Computed values

crystal	symmetry	system	functional	remark	result	experiment
Pb<sub>3</sub>Zn<sub>2</sub>S<sub>5</sub>	C2/m	-	GGA-PBEsol	-	transverse elastic wave velocity in the polycrystal 1.686 km/s; Debye characteristic temperature from elastic data 193.1 K	-
Y<sub>2</sub>CuZnAs<sub>2</sub>O<sub>2</sub>	P-4m2	Ga-for-Zn substitution, 1 out of 4	PET-MAD-S 1.6 (machine-learned potential)	-	substitution energy E<sub>sub</sub> -0.1 eV	-
ScZrPSe	R3m	-	HSE	-	electronic density of states near the Fermi level (within about 0.2 eV) 0.224 states/eV per atom; average Fermi velocity 3.660 10⁵ m/s	-
wurtzite GaN	-	vanadium-for-Ga substitution, 1 out of 24	HSE	doubtful	theoretical largest E<sub>g</sub> near the Fermi energy 2.281 eV	undoped GaN (P63mc): band gap 3.39 eV (bulk)
MgScIrPt	P4mm	Zn-for-Mg substitution, 1 out of 8	r²SCAN	-	a 3.227 Å; unit cell dimension c 6.132 Å; ⟨d<sub>NN</sub>⟩ (dopant site, 14-fold coordination) 2.905 Å; relative change in mean atomic volume -0.580 %	-
Pd<sub>6</sub>TeS<sub>5</sub>	R32	-	r²SCAN	doubtful: the cell and its end members may not have kept one structure	energy of mixing ΔE<sub>mix</sub> (reference states: PdTe and PdS, both in space group P63/mmc) 30.13 meV atom⁻¹	-
MgHfTiO<sub>5</sub>	Cmc2<sub>1</sub>	-	WC	-	theoretical band gap 3.2 eV	-
LuCuAs<sub>2</sub>	P4/nmm	(100) surface plane, 7.6 Å slab	mBEEF	doubtful: it includes the strain energy of another functional's geometry	surface formation energy 1.1 J m-2	-
MgCu<sub>6</sub>Zn<sub>6</sub>	P6/mmm	-	GGA-PBEsol	-	heat of formation -0.1 eV atom⁻¹	-
Ba<sub>2</sub>Pd<sub>6</sub>SiAs	R-3m	(11-20) surface plane, 10.0 Å slab	v2-sregTM	-	electronic density of states near the Fermi level (within about 0.2 eV) 0.303 states/eV per atom	-
CrIr<sub>3</sub>	Pm-3m	Pt-for-Cr substitution, with 11.1% platinum	HSE	-	electronic density of states near the Fermi level (within about 0.4 eV) 0.585 states/eV per atom; near-E<sub>F</sub> spin polarization 29.17 %; net spin magnetization integrated over the cell 11.73 μ_B; maximum local spin moment 2.993 μ_B	-
InBi	P63mc	(11-20) surface, 4.7 Å film	WC	doubtful: it includes the strain energy of another functional's geometry	surface formation energy 0.3 J m-2	-
Ti<sub>8</sub>V<sub>4</sub>Pd<sub>3</sub>Au	Cm	-	HSE12s	-	electronic density of states near the Fermi level (within about 0.4 eV) 0.640 states/eV per atom	-
Cu2MnSiS4	I-42m	-	r²SCAN	-	Debye characteristic temperature from elastic data 361.1 K	-
CaMg<sub>2</sub>Y<sub>3</sub>	P4/mmm	(110) surface plane, 10.6 Å slab	r²SCAN+SOC	doubtful: it includes the strain energy of another functional's geometry	surface formation energy 0.9 J m-2	-
ZrI<sub>2</sub>	-	atomically thin sheet	HSE	-	E<sub>vac</sub> − E<sub>VBM</sub> 4.5 eV	-
Ba<sub>3</sub>CaO<sub>4</sub>	Pm-3m	-	LDA (VWN)	-	hole conductivity effective mass (directional harmonic mean) 1.037 m_e	-
BaMn<sub>2</sub>PAs	I4mm	-	HSE	-	theoretical band gap 0.0 eV	-
Mg<sub>2</sub>CdZn<sub>2</sub>Se<sub>5</sub>	Imm2	(100) surface plane, 4.1 Å slab	HSE	-	surface formation energy 0.3 J m-2	-
RbZn2BO3Br2	R32	Se substituting for Br, 1 in 8	DFT-LDA	-	net spin magnetization integrated over the cell 1 μ_B; maximum local spin moment 0.916 μ_B	-
BaSrNiH<sub>4</sub>	Cmcm	-	PET-OMat-S (machine-learned potential)	-	transverse elastic wave velocity in the polycrystal 1.984 km/s; Debye characteristic temperature from elastic data 260.1 K	-
Pb2CdSe3	P-3m1	(10-10) surface, 10.9 Å film	HSE	-	surface formation energy 0.3 J m-2	-
Y<sub>8</sub>GeTe<sub>3</sub>Se<sub>3</sub>	R-3m	S-for-Te substitution, 1 out of 6	r²SCAN	-	electronic density of states near the Fermi level (within about 0.4 eV) 0.432 states/eV per atom	-
In<sub>3</sub>As<sub>2</sub>Sb	Cmc2<sub>1</sub>	(110) surface plane, 8.6 Å slab	mTASK	-	theoretical band gap 1.8 eV	-